## bare Rh(111), ordered monolayer of the thiol C2H6S (R-SH → RS* + ½ H2, R = ethyl), 5.36 molecules per nm², 1 per cell
optB88-vdW on rev-vdW-DF2 geometries results
remark: this kind of calculation missed its lab check; such changes were mostly too negative; noisy by about 0.05 eV
change in work function on coating: -1.82 eV

## H-covered 4H-SiC(11-20) (bare starting surface, 14.9 H nm⁻²), removal of one surface atom as SiH4(g), 1.07 nm² cell
RPBE//r2SCAN+rVV10 results
remark: not checked against measurements; an upper bound
removal energy (at the easiest site found, with any ligands taken from the surface): 6.11 eV

## hydroxylated α-cristobalite SiO2(101) (single silanols, 4.9 OH/nm²), band of the bend of OH bonded to Si (mixed with the Si-O stretch of OH bonded to Si; motion of the slab's own bonds; the higher in wavenumber of 2 such; 2 modes per cell) at the reacting site before the step O-SiMe3* + HfCl4 → O-HfCl3* + SiMe3Cl (earlier: SiMe3(NMe2) binds at O-H and loses NMe2 as HNMe2), 1.6 nm² cell
r2SCAN+rVV10 results
share of the named motion in the band: 45 %

## m-ZrO2, Hf_{Zr}–O_{i} center, charge +1, spin 1/2, about C1 symmetry, nucleus: Zr with 8 O at 2.07 to 2.58 Å, 2.58 Å from the atom with the most spin
DD-PBE0 on HSE06 geometries results
remark: this charge is never the stable one
quadrupole coupling eQVzz/h of ⁹¹Zr: -26.7 MHz
net spin on the atom (in its Voronoi cell): -0.004 electrons

## amorphous In-Zn oxide (In:Zn = 1:3), O atom (bonded to 2 In and 2 Zn; to 1 In and 2 Zn without the defect; 3.99 Å from the defect) at an O vacancy (charge +2; the missing O was bonded to 1 In and 3 Zn; nearest metals Zn at 2.1 Å, Zn at 2.1 Å, In at 2.5 Å, Zn at 2.8 Å and In at 3.3 Å)
r2SCAN results
remark: not checked against measurements; a learned potential made the glass; without the cell's charged background, about 0.2 eV higher per unit of positive charge; with the core hole its sign may differ
initial-state O 1s binding-energy shift (relative to its element's mean in the defect-free film): -0.35 eV
initial-state O 1s binding-energy shift (relative to the same atom without the defect): 0.39 eV

## zinc-blende GaSb (F-43m), Sr on Ga's site
HSE06 results
remark: an unsure finite-size correction; not converged with the cell's size; spin-orbit coupling matters here, and is left out; a charge may not be stable; not checked against measurements
transition level above valence band (+1/0): 0.09 eV
transition level below conduction band (+1/0): 0.79 eV

## short-circuited capacitor of (001)-oriented monoclinic Hf0.5Zr0.5O2 (space group P21/c) with (110)-oriented rhodium electrodes, 8 cation planes thick, ordered alloy, clamped to the polar phase's lattice, twofold axis a along the polar phase's long axis, fcc Rh strained to fit the film, abrupt single-domain model
r2SCAN+rVV10 results
remark: not checked against measurements
out-of-plane zero-field polarization of the structure in the film's middle (counted from cubic fluorite): 0.2 μC/cm²
electric displacement field in the film's middle: 0.3 μC/cm²
out-of-plane strain in the film's middle (relative to the bulk at the same in-plane lattice): 0.5 %

## gas-phase dissociative ionization e⁻ + ZrPh(OMe)3 → ZrPh(OMe)2 + OCH3⁺ (rearranged) + 2 e⁻
PBE0-D3(BJ)//ωB97X-D3(BJ) results
remark: not checked against measurements
thermochemical threshold energy at 0 K: 12.23 eV